Calculated properties

elementary step CHCHCCH* → C2H2* + CHC* on HfN(100) with mixed Hf/N termination by harmonic transition-state theory on optB88-vdW//rev-vdW-DF2 (remark: the same calculation in rev-vdW-DF2 missed its lab check on barriers) => log10 of the rate constant of the forward reaction in s⁻¹ at 200 °C 0.2, log10 of the rate constant of the forward reaction in s⁻¹ at 300 °C 2.5, log10 of the rate constant of the forward reaction in s⁻¹ at 400 °C 4.1, log10 of the reverse rate constant in s⁻¹ at 300 °C, per site at unit coverages 6.3
SiH3CH3* → SiH2CH3* + H* step on Ni/Si-terminated NiSi(111) carrying 1.3 preadsorbed N,N'-diisopropylacetamidinate (iPr-amd) ligands per nm², 1.54 nm² cell, iPr-amd: N,N'-diisopropylacetamidinate by harmonic transition-state theory on RPBE//rev-vdW-DF2 (remark: an adsorbed state may be short-lived; only an estimate, as no saddle converged; the reactant is unbound in this method, so this means little) => log10 of the rate constant of the forward reaction in s⁻¹ at 200 °C 3.7, log10 of the rate constant of the forward reaction in s⁻¹ at 300 °C 5.1, log10 of the rate constant of the forward reaction in s⁻¹ at 400 °C 6.1
the reaction SiBrCl2* → SiCl2* + Br* on Si-terminated HfSi(210) (axes b < c < a) by harmonic transition-state theory on RPBE//rev-vdW-DF2 => log10 of the rate constant of the forward reaction in s⁻¹ at 200 °C 12.1, log10 of the rate constant of the forward reaction in s⁻¹ at 300 °C 12.2, log10 of the rate constant of the forward reaction in s⁻¹ at 400 °C 12.2, log10 of the reverse rate constant in s⁻¹ at 300 °C, per site at unit coverages 10.0
transfer of one H atom from adsorbed cyclo[C(CHCH2)CHCHCHCH] to the surface, giving cyclo[C(CHCH2)CCHCHCH]*, on the aluminum-terminated (100) facet of NiAl by harmonic transition-state theory on optB88-vdW//rev-vdW-DF2 (remark: the same calculation in rev-vdW-DF2 missed its lab check on barriers) => log10 of the rate constant of the forward reaction in s⁻¹ at 200 °C -6.6, log10 of the rate constant of the forward reaction in s⁻¹ at 300 °C -3.2, log10 of the rate constant of the forward reaction in s⁻¹ at 400 °C -0.7, log10 of the reverse rate constant in s⁻¹ at 300 °C, per site at unit coverages -2.5
reaction Ir(EtCp)(cod)* + O* → Ir(cod)* + cyclo[C(CH2CH3)(O)CHCHCHCH]* on Ir(211), cod: 1,5-cyclooctadiene by harmonic transition-state theory on RPBE//rev-vdW-DF2 (remark: an adsorbate's ring lies on the surface, and has nearly left its metal; the saddle is only one stage's, and another may be higher; the barrier may be far too high, as the path may not begin at the reactant's lowest pose; DFT didn't follow the whole path) => log₁₀(k1/s⁻¹), forward step, per site with θ = 1 for each adsorbed reactant, T = 200 °C -7.5, log₁₀(k1/s⁻¹), forward step, per site with θ = 1 for each adsorbed reactant, T = 300 °C -3.9, log₁₀(k1/s⁻¹), forward step, per site with θ = 1 for each adsorbed reactant, T = 400 °C -1.4
the reaction CH3CH2I* → CH3CHI* + H* on Mo(110) precovered with 2.3 acac per nm², 1.75 nm² cell, acac: acetylacetonate by harmonic transition-state theory on RPBE//rev-vdW-DF2 (remark: the layer has a lower arrangement that the search missed; the reactant is unbound in this method, so this means little) => log10 of the rate constant of the forward reaction in s⁻¹ at 200 °C -1.3, log10 of the rate constant of the forward reaction in s⁻¹ at 300 °C 1.1, log10 of the rate constant of the forward reaction in s⁻¹ at 400 °C 2.7
dissociation of adsorbed Cp into adsorbed cyclo[CCHCHCHCH] and an adsorbed H atom on the Si-terminated Mo5Si3(110) surface by harmonic transition-state theory on rev-vdW-DF2 (remark: this method missed its lab check on barriers) => log10 of the rate constant of the forward reaction in s⁻¹ at 200 °C 7.0, log10 of the rate constant of the forward reaction in s⁻¹ at 300 °C 8.1, log10 of the rate constant of the forward reaction in s⁻¹ at 400 °C 8.9, log10 of the reverse rate constant in s⁻¹ at 300 °C, per site at unit coverages 4.3
reaction Rh(cod)(Cp)* + O* → Rh(Cp)* + cyclo[CH(O)CH2CH2CHCHCH2CH2CH]* on Rh(211) precovered with 7.9 O per nm², 1.78 nm² cell, cod: 1,5-cyclooctadiene by harmonic transition-state theory on r2SCAN+rVV10//rev-vdW-DF2 (remark: the same calculation in rev-vdW-DF2 missed its lab check on clean surfaces' barriers; the surface itself rearranges; the layer rearranges into a higher form than its reference, and a lower one may exist; an adsorbate's ring lies on the surface, and has nearly left its metal; the barrier may be too high, as the path starts above the reactants' lowest state; the barrier may be too low, as DFT didn't follow the whole path; DFT didn't follow the whole path; the slab's lower magnetic state isn't used; may be too fast, as any rise to the separated fragments isn't counted) => log₁₀(k1/s⁻¹), forward step, per site with θ = 1 for each adsorbed reactant, T = 200 °C -8.8, log₁₀(k1/s⁻¹), forward step, per site with θ = 1 for each adsorbed reactant, T = 300 °C -4.8, log₁₀(k1/s⁻¹), forward step, per site with θ = 1 for each adsorbed reactant, T = 400 °C -1.9
reaction Co(acac)2* → Co(CH3C(O)CHC(CH2)O)(acac)* + H* on Si-terminated CoSi2(111) precovered with 5.4 Cl per nm², 1.49 nm² cell, acac: acetylacetonate by harmonic transition-state theory on optB88-vdW//rev-vdW-DF2 (remark: the same calculation in rev-vdW-DF2 missed its lab check on clean surfaces' barriers; may be too fast, as any rise to the separated fragments isn't counted) => log10 of the rate constant of the forward reaction in s⁻¹ at 200 °C 3.3, log10 of the rate constant of the forward reaction in s⁻¹ at 300 °C 4.7, log10 of the rate constant of the forward reaction in s⁻¹ at 400 °C 5.7, log10(reaction probability per collision from the gas) at 300 °C, site blocking by the layer ignored 0.0
elementary step CHCHCCHCH2CHC* + * → CCHCH2CHCCHC* + H* on Pt(111) by harmonic transition-state theory on optB88-vdW//rev-vdW-DF2 (remark: the same calculation in rev-vdW-DF2 missed its lab check on barriers) => log10 of the rate constant of the forward reaction in s⁻¹ at 200 °C 4.1, log10 of the rate constant of the forward reaction in s⁻¹ at 300 °C 5.7, log10 of the rate constant of the forward reaction in s⁻¹ at 400 °C 6.8, log10 of the reverse rate constant in s⁻¹ at 300 °C, per site at unit coverages 7.3
elementary step PFO* + * → PF* + O* on Co(0001) by harmonic transition-state theory on RPBE//rev-vdW-DF2 => log10 of the rate constant of the forward reaction in s⁻¹ at 200 °C 3.1, log10 of the rate constant of the forward reaction in s⁻¹ at 300 °C 4.8, log10 of the rate constant of the forward reaction in s⁻¹ at 400 °C 6.0, log10 of the reverse rate constant in s⁻¹ at 300 °C, per site at unit coverages 4.5
splitting of surface-bound Si2H6 into 2 surface-bound SiH3 fragments on ruthenium(0001) with a pre-existing chlorine coverage of 5.9 atoms per nm², 1.02 nm² of surface per periodic cell by harmonic transition-state theory on r2SCAN+rVV10//rev-vdW-DF2 (remark: the same calculation in rev-vdW-DF2 missed its lab check on clean surfaces' barriers; an adsorbate has partly split; it may split as it lands; the barrier may be too low, as DFT didn't follow the whole path) => log10 of the rate constant of the forward reaction in s⁻¹ at 200 °C 7.8, log10 of the rate constant of the forward reaction in s⁻¹ at 300 °C 8.6, log10 of the rate constant of the forward reaction in s⁻¹ at 400 °C 9.2
the reaction SiHCl3* → SiHCl2* + Cl* on Si-terminated IrSi(011) (axes b < a < c) precovered with 3.8 PF3 per nm², 1.57 nm² cell by harmonic transition-state theory on RPBE//rev-vdW-DF2 (remark: a lower path, on which other bonds change too, may exist; may be too fast, as any rise to the separated fragments isn't counted; the reactant is unbound in this method, so this means little) => log10 of the rate constant of the forward reaction in s⁻¹ at 200 °C -11.3, log10 of the rate constant of the forward reaction in s⁻¹ at 300 °C -7.3, log10 of the rate constant of the forward reaction in s⁻¹ at 400 °C -4.4
the reaction SiHCl3* → SiHCl2* + Cl* on Si-terminated TaSi2(10-12) precovered with 11.8 Si per nm², 1.53 nm² cell by harmonic transition-state theory on r2SCAN+rVV10//rev-vdW-DF2 (remark: the same calculation in rev-vdW-DF2 missed its lab check on clean surfaces' barriers) => log10 of the rate constant of the forward reaction in s⁻¹ at 200 °C 4.9, log10 of the rate constant of the forward reaction in s⁻¹ at 300 °C 6.2, log10 of the rate constant of the forward reaction in s⁻¹ at 400 °C 7.1, log10 of the reverse rate constant in s⁻¹ at 300 °C, per site at unit coverages -3.8, log10 γ at 300 °C, γ = reaction probability per gas-surface collision -5.7
reaction Cu(dmap)2* → Cu(dmap)* + dmap* on Al-terminated θ-CuAl2(001) precovered with 2.7 CH3CH(CH2)CH3 per nm², 1.83 nm² cell, dmap: 1-dimethylamino-2-propoxide by harmonic transition-state theory on r2SCAN+rVV10//rev-vdW-DF2 (remark: the same calculation in rev-vdW-DF2 missed its lab check on clean surfaces' barriers; the surface itself rearranges; the layer rearranges into a higher form than its reference, and a lower one may exist; the search may have missed a lower arrangement of the layer; may be too fast, as any rise to the separated fragments isn't counted) => log10 of the rate constant of the forward reaction in s⁻¹ at 200 °C 11.2, log10 of the rate constant of the forward reaction in s⁻¹ at 300 °C 11.3, log10 of the rate constant of the forward reaction in s⁻¹ at 400 °C 11.5
elementary step Ti(CH3)Cl2* → TiCl2* + CH3* on TiN(100) with mixed N/Ti termination by harmonic transition-state theory on rev-vdW-DF2 (remark: this method missed its lab check on barriers) => log10 of the rate constant of the forward reaction in s⁻¹ at 200 °C -0.5, log10 of the rate constant of the forward reaction in s⁻¹ at 300 °C 1.8, log10 of the rate constant of the forward reaction in s⁻¹ at 400 °C 3.4, log10 of the reverse rate constant in s⁻¹ at 300 °C, per site at unit coverages 7.1